DFT results

compound & case & functional & remark & ΔEB(C 1s) relative to gas-phase MeSO3H (C bound to 3 H and S) [eV] \\
\hline
amorphous SiO2 surface with OH at an areal density of 4.1 nm⁻² & C atom (in a molecule with no bond to the surface; bonded to 3 H and S) of intact adsorbed MeSO3H, adsorbate coverage of 0.69 per nm² & HSE06 ΔSCF on r2SCAN+rVV10 geometries & not checked against measurements; one small patch, and a learned potential made the glass; the surface is metastable, as it has a lower form & -1.21 \\